We ran r2SCAN on r2SCAN+rVV10 geometries on a surface Hf atom (bonded to 6 O, and to O of the adsorbate; 1.5 Å below the adsorbate-free surface's top heavy atom; one of 2 alike) beside intact adsorbed acetylacetone (enol) on surface-hydroxylated m-HfO2(-111) (2.3 OH_t and 2.3 OH_br per nm²) (coverage 0.76 per nm²) (remark: at best metastable, as a reacted form is lower; a bond of the surface opens) and found that its ground-state QTAIM charge of Hf is 2.69 e and its Bader charge of Hf with the core hole (hole charge included) is 2.82 e.